First-principles data

Formula; Symmetry; Theory; Imaginary part of the dielectric constant due to interband transitions at 0.5 eV; Imaginary part of the dielectric constant due to interband transitions at 0.75 eV; Imaginary part of the dielectric constant due to interband transitions at 1 eV; Imaginary part of the dielectric constant due to interband transitions at 1.25 eV; Imaginary part of the dielectric constant due to interband transitions at 1.5 eV; Imaginary part of the dielectric constant due to interband transitions at 2 eV
AuHf2Nb2; I4/mmm; r2SCAN; 87; 68; 48; 27; 23; 25